[rMS-RPBEl] A15 V3Al, Sn replacing Al (Sn_Al), sublattice concentration 1/8: average DOS within approximately ±0.4 eV of the Fermi level = 1.399 states/eV per atom